DFT results

With optB86b-vdW, we obtain for a bilayer of GaSe-type Ga2SSe (S-Ga-Ga-Se from the bottom) on ZrS2 midway between AbC AbbA and AbC BccB stacking (sites lettered from the bottom, anions in capitals, strained to a common lattice) (remark: not checked against measurements) an out-of-plane potential difference (top minus bottom, in vacuum) of 310.4 mV.
With rev-vdW-DF2//r2SCAN+rVV10, we obtain for the reaction Sb(CH3)3(g) → Sb(CH3)2* + CH3* (dissociative adsorption; Sb(CH3)2 goes to the Si rest atom and CH3 to the Si adatom) at an adatom and the nearest rest atom (bare Si and bare Si) on clean Si(111)-2×2 adatom surface (1.54 nm² cell) (remark: not checked against measurements) a reaction energy with the separated reactants as the zero of energy, to the product of -2.36 eV.
Calculations on Al-site Sc adjacent to a N self-interstitial (Sc_Al–N_i) in AlN (charge -1, Cs symmetry, local vibrational mode: the highest of 2) with r2SCAN yield a harmonic ¹⁴N → ¹⁵N isotope shift for the defect N atom of -16.5 cm⁻¹ and a ¹⁴N → ¹⁵N isotope shift of the harmonic frequency for an N atom 1.48 Å from the defect N atom of -16.5 cm⁻¹.
Calculations on a gain peak (mostly the antisymmetric N-H stretch of weakly hydrogen-bonded NH2 bonded to Hf and Si) in the infrared difference spectrum (after less before, reacting groups only, field normal to the surface, 20 cm-1 line width) of the step N-H* + HfCl4 → N-HfCl3* + HCl on β-Si3N4(0001) with NH2 and NH coverages of 6.0 and 6.0 nm⁻² (1.5 nm² cell) with r2SCAN+rVV10 (remark: not checked against measurements; the product may have lower forms) yield an integrated absorption intensity A gained per cell, as for one IR line of equal height of 13 km/mol.
With r2SCAN, we obtain for an O atom (bonded to 2 Ga and 1 Zn; 2.87 Å from the defect) at interstitial H (charge +1; as a hydroxyl; nearest metals Ga at 2.3 Å, Ga at 2.6 Å, In at 2.8 Å, Zn at 2.9 Å and In at 3.0 Å) in amorphous InGaZnO4 (cooled at 3 K/ps) (remark: such values missed their lab check; a learned potential made the glass; includes a lasting rearrangement of the glass; the sign means little, as η is near 1) a ¹⁷O QCC (C_Q) of 5.60 MHz and an asymmetry parameter η of the electric field gradient tensor of 0.99.
With r2SCAN on HSE06 geometries, we obtain for Hf-site Al adjacent to Hf-site W (AlHf–WHf) in baddeleyite-type HfO2 (charge -2, spin 3/2, about C1 symmetry, nucleus: O with 3 Hf at 2.07 to 2.12 Å, 2.8 Å from the atom with the most spin) (remark: in a test radical the isotropic part was over 25% off the all-electron value) an isotropic hyperfine parameter a for ¹⁷O of -12.4 MHz and a ¹⁷O anisotropic HFCC A_aniso (A∥ = A_iso + 2A_aniso) of -1.67 MHz.
With PBEsol ΔSCF on r2SCAN geometries, we obtain for a Hf atom (bonded to 6 O at 2.02 to 2.21 Å and 1 H at 2.15 Å; bonded to the added H; 3.2 Å into the monoclinic HfO2(010) from the electrode's outer plane) at H on O's site (1.8 Å into the monoclinic HfO2(010) from the electrode's outer plane) in a stack of monoclinic HfO2(010) sandwiched between Mo(110) electrodes with 5.6 additional O atoms/nm² (remark: atoms' shifts narrowly missed their lab check; one small model of the interface; a final state screened by an electron from the metal, up to 1 eV under the poorly screened one; the shift's zero is unsure by a few tenths of an eV; the frozen core made Hf's shifts 21% too large in test molecules) a Hf 4f core-level shift relative to the mean binding energy 3 to 5.5 Å from the metal in defect-free monoclinic HfO2(010) of -0.32 eV, a Hf 4f binding energy shift due to initial-state effects, taking as reference the mean line 3 to 5.5 Å from the metal in the defect-free monoclinic HfO2(010) film of -0.11 eV and a final-state relaxation contribution to the Hf 4f binding energy shift relative to the average for atoms 3 to 5.5 Å from the metal in pristine monoclinic HfO2(010) of -0.21 eV.
Calculations on the band of the Si-H stretch of SiH bonded to three Ru (one mode per cell) at the reacting site after the step SiH3(NiPr2) → SiH3* + NiPr2* on bare Ru(0001) surface (1.0 nm² cell) with rev-vdW-DF2 (remark: not checked against measurements; the product may have lower forms) yield an I_IR per cell (E ⊥ surface) of 22 km/mol.
With r2SCAN, we obtain for interstitial H near the β-Ga2O3(-201)/a-SiO2 interface (1.5 Å into the amorphous SiO2 from interface 2, bonded to 1 O at charge +1, bonded to 1 Ga at charge -1) (remark: one site in one model; shallow levels aren't counted) a most stable charge state q with Fermi level at the valence-band maximum of β-Ga2O3 of 1 e and a stable charge state at E_F = CBM of β-Ga2O3 of -1 e.
With rev-vdW-DF2, we obtain for subsurface S migration toward the (100) surface of Rh (1.7 S atoms/nm², from its most stable site 2.15 to 4.3 Å deep to that on the surface) (remark: not checked against measurements; the saddle leads to a state with a displaced host atom) an overall activation barrier E_a (not ZPE-corrected) of 0.26 eV, a zero-point energy (ZPE) contribution to the activation barrier of -0.03 eV and a pre-exponential factor at 300 °C of 1e+13 s⁻¹.
Calculations on a Zn atom (bonded to 4 O at 1.86 to 2.11 Å) in amorphous ternary oxide containing gallium and zinc in a mole ratio of 1 to 1 (defect-free, quenched sample 4) with LAK on r2SCAN geometries (remark: such values missed their lab check; a learned potential made the glass) yield a C_Q (e²qQ/h) of ⁶⁷Zn of -32.7 MHz.
With rev-vdW-DF2//r2SCAN+rVV10, we obtain for the removal of one surface atom as Nb(g) on S adsorbed on clean Nb(110), coverage 9.8 nm⁻² (0.92 nm² cell) (remark: not checked against measurements; a rebuilt layer, which a real surface needn't reach; an upper bound) a ΔE_removal at the most favorable site found, with any ligands drawn from the surface of 7.76 eV.
With r2SCAN with semicore states, we obtain for an O atom (bonded to 1 In and 3 Zn at 1.88 to 2.18 Å) in amorphous In-Ga-Zn oxide (In:Ga:Zn = 5:1:6) (defect-free, quenched sample 5) (remark: such values missed their lab check; a learned potential made the glass) a ¹⁷O QCC (C_Q) of 1.53 MHz.
With HSE06, we obtain for interstitial Pd in Aurivillius-phase SrBi2Ta2O9 (space group Cmc21) (remark: a lower state may be missing; this method missed its lab check on levels) an E_ZPL (hole capture, initial charge +1) of 2.38 eV, a relaxation energy for hole capture in charge state +1 of 1.45 eV, an average vibrational quantum for hole capture by a center of charge +1 of 48 meV, a lower limit of the Huang-Rhys parameter for hole capture at q = +1 of 30.4, a classical hole capture barrier (q = +1) of 0.15 eV and a peak photon energy emitted if hole capture by the +1 charge state is radiative of 0.93 eV.
With r2SCAN, we obtain for polar orthorhombic (Pca21) ZrO2 with Sc on 6.25% of the cation sites and Cl on 3.12% of the anion sites (stress-free, one quasi-random Zr30Sc2O62Cl2 cell, uniform polarization reversal with oxygen crossing the cation planes, through Pbcm) (remark: the same calculation in r2SCAN+rVV10 missed its lab check; real films switch at far lower fields) an intrinsic coercive field from the maximum slope of the switching path, forward of 12.9 MV/cm and an E_c,int from the path's maximum slope, backward direction of 12.4 MV/cm.
Calculations on Ag impurity at the coincidence interface of (111)-oriented Cu and (110)-oriented W (substituting for Cu 3.1 Å from the interface plane, one solute atom per 1.11 nm², matched at 10:8 surface cells, rotated by 5.3°, W strained by -0.3% and -2.3%) with r2SCAN (remark: not checked against measurements; an idealized interface, with no sites tried inside the W) yield a segregation energy from substitutional solution in bulk copper (negative when the solute is bound) of -0.07 eV.
With r2SCAN, we obtain for a free-standing (111) nanofilm (thickness 1.24 nm) of Cu (space group #225) (6 atomic layers, with 9 Cl atoms/nm² adsorbed in an ordered layer on the top face) an adsorbate height h_Cl measured from the film's topmost atom of 2.04 Å and a d_min(Cl_ads–Cu) of 2.38 Å.
Calculations on an In atom (bonded to 5 O at 2.03 to 2.13 Å) in amorphous ternary oxide containing indium and gallium in a mole ratio of 2 to 1 (defect-free, quenched sample 5) with r2SCAN with semicore states (remark: such values missed their lab check, which had only other elements; a learned potential made the glass) yield a ¹¹⁵In C_Q of 155 MHz.
Calculations on the reaction N2H4* → NH2NH* + H* on Ir(211) precovered with 1.6 (MeCp) per nm² (1.82 nm² cell) with rev-vdW-DF2 yield a d_TS(N-H), breaking bond of 1.48 Å, a transition-state imaginary-mode wavenumber with immobile slab atoms, sign dropped of 1039 cm⁻¹, a net atomic Bader charges summed over the adsorbate in the transition state of 0.01 e and a zero-point energy contribution to the forward activation barrier of -0.22 eV.
Calculations on an unsupported monoclinic θ-Al2O3(100) film (C2/m, 6 cation layers) (indexed on a 11.8 × 2.9 × 5.6 Å cell, 2×1 cell, with 1 × (O replaced by 2 Cl) on each face per 33 Å² cell) with r2SCAN+rVV10 (remark: not checked against measurements) yield a mean metal–ligand bond distance ⟨d⟩ in metal layer 1 numbered from the surface and averaged over the two faces of 1.859 Å, a mean metal–ligand bond distance ⟨d⟩ in metal layer 2 numbered from the surface and averaged over the two faces of 1.850 Å and a mean metal–ligand bond distance ⟨d⟩ in metal layer 3 numbered from the surface and averaged over the two faces of 1.850 Å.
With TASK, we obtain for the Si_2Ge≡Ge• dangling bond with added O, near the SiO2/relaxed Si0.5Ge0.5(001) interface (0.9 Å into the Si0.5Ge0.5 from interface 1) (remark: one site in one model; one charge is only metastable; a lower structure may be missing; the passivant also bonds to other atoms; its rebonding leaves an atom further out short of a bond; the same calculation in HSE06 missed its lab check) a Fermi level position above the Si0.5Ge0.5 VBM where the stable charge state changes between +1 and 0 of -0.24 eV.
With rev-vdW-DF2, we obtain for adsorbed CHF3 on bare Ni(111) (coverage 1.20 per nm², intact) (remark: the same calculation in r2SCAN+rVV10 missed its lab check) an adsorption energy, negative when adsorption is favourable of -0.17 eV.
With r2SCAN+rVV10, we obtain for a neutral Bi atom on Ge's site in clean Ge(111)-2×2 adatom surface (1.66 nm² cell) (remark: this method missed its lab check) a ΔE_seg(6→adatom), negative = favourable of -1.64 eV, a ΔE_seg(6→1, adatom-capped site), negative = favourable of -1.23 eV, an E_seg(L6→L1, threefold), negative for favourable segregation of -1.49 eV, an E_seg(6→2), negative = favourable of -0.78 eV and a subsurface segregation energy from layer 6 to layer 3, negative if favored of -0.42 eV.
With LDA, we obtain for tin-doped Hf0.5Zr0.5O2, antipolar orthorhombic phase (Pbca), dopant concentration 6.25% of cation sites (clamped to the polar phase's (001) plane at 0% biaxial strain, in its own lowest orientation, one quasi-random Hf15Zr15Sn2O64 cell) (remark: not checked against measurements) a calculated E_gap (counting any defect levels) of 3.8 eV.
Calculations on Sb on Hf's site in HfZrO4 (space group Pc) (net spin 1 μB at charge 0 and 0 μB at charge -1) with DD-r2SCAN (remark: one charge is never the lowest (negative U)) yield a (-/0) CTL above the VBM of 3.34 eV and a (-/0) CTL below the CBM of 2.99 eV.
With r2SCAN on HSE06 geometries, we obtain for N on O's site next to Sb on Sn's site in rutile SnO2 (space group P42/mnm) (charge +1, spin 1/2, about Cs symmetry, nucleus: O with 1 Sb at 2.00 Å and 2 Sn at 2.12 Å, 2.85 Å from the atom with the most spin, mean of 2 alike) a ¹⁷O quadrupolar coupling constant C_Q of 6.61 MHz and an atomic spin population (Voronoi partitioning) of 0.019 electrons.
With transition-state theory on HSE06-D3(BJ)//r2SCAN+rVV10, we obtain for the etch step (*Ge)2(*GeI)GeI + H2O(g) → (*Ge)2GeI(OH) + *GeHI (H2O breaking the Ge-Ge dimer bond) on Ge(100) 2×1 with both atoms of every dimer bearing one I (1.28 nm² cell) (remark: r2SCAN+rVV10 missed its lab check on barriers) a log10 of the rate of passing over the activation barrier in s⁻¹ per available site, gas reactant at 1 Torr, 25 °C of -30.5, a log10 of the rate of passing over the activation barrier in s⁻¹ per available site, gas reactant at 1 Torr, 250 °C of -16.5, a log10 of the rate of passing over the activation barrier in s⁻¹ per available site, gas reactant at 1 Torr, 600 °C of -8.9, a log10 k (k in s⁻¹) at 25 °C, starting from the adsorbed state of -24.6 and a log10 k (k in s⁻¹) at 250 °C, starting from the adsorbed state of -9.5.
With ωB97M-V/SMD//B3LYP-D4, we obtain for the third intermediate in the aqueous cleavage of the Ge-O bond of GeF3-OSiH3 (a cluster model of SiGe's oxide) by acid hydrolysis with H3O⁺ (3 further explicit waters, etchant at 1 mol/L, associative path; at this point: adduct) a Ge–O(leaving group) Wiberg bond index of 0.45, an IAO charge on the central Ge atom of 1.86 e and an IAO partial charge of the leaving oxygen atom of -0.81 e.
Calculations on splitting of chemisorbed MoF2 into adsorbed MoF and a fluorine adatom on Si-terminated Mo5Si3(110) with rev-vdW-DF2 (remark: this method puts whole depositions too far uphill) yield a reaction energy with each species adsorbed separately of -0.46 eV.
Calculations on an In atom (with a share of the trapped electrons; neighbours O at 2.15, 2.17, 2.18, 2.22 and 2.38 Å; nearest metal In at 3.16 Å; 1.99 Å from the defect) at an O vacancy holding one H (charge -1; as H on metal; the missing O was bonded to 3 In and 1 Zn; nearest metals In at 2.0 Å, In at 2.0 Å, Zn at 2.3 Å, In at 2.7 Å and Zn at 3.2 Å) in amorphous In-Ga-Zn oxide (In:Ga:Zn = 4:2:3) with r2SCAN ΔSCF (remark: not checked against measurements; a learned potential made the glass; it may ionize in a larger cell; metals trap two of the electrons, and in HSE06 such forms are almost never as stable as charge +1; without the cell's charged background, about 0.2 eV higher per unit of positive charge) yield an In 3d core-level shift (CLS) from the mean In binding energy in the pristine film of -0.89 eV.
With r2SCAN on HSE06 geometries, we obtain for Mg-site Cr (CrMg) in MgO (charge +2, spin 1, about C2h symmetry, nucleus: O with 1 Cr at 1.98 Å and 5 Mg at 2.12 to 2.27 Å, 1.98 Å from the atom with the most spin, mean of 2 alike) a ¹⁷O quadrupolar coupling constant C_Q of -3.16 MHz and an atomic spin population (Voronoi partitioning) of 0.042 electrons.
With RPBE on rescaled r2SCAN geometries, we obtain for N at an interstitial site (N_i) in TiC (space group #225) (another low site, N takes a site of C and pushes that atom out, N next to 6 Ti and 1 C, host C displaced off the lattice sites, 0.17 Å from the nearest ideal C site) (remark: not checked against measurements; the lowest interstitial has a host atom off its site, which may take a high barrier to reach) an E − E_min, E_min being r2SCAN's most stable N site (6 Ti neighbours, host C off its ideal sites), without zero-point correction of 0.18 eV.